Calculated properties

According to r2SCAN meta-GGA, tetragonal Fe5 Ir1 Pt2 [I4/mmm] has a universal elastic anisotropy index of 1.9.

According to r2SCAN meta-GGA, Sc2MoCr [P4mm] has a universal elastic anisotropy index of 0.99.

According to r2SCAN meta-GGA, monoclinic Co1 La1 Si1 [P21/c] has a universal elastic anisotropy index of 2.8.

According to r2SCAN meta-GGA, cubic Pd7 Rh1 [Fm-3m] has a universal elastic anisotropy index of 0.65.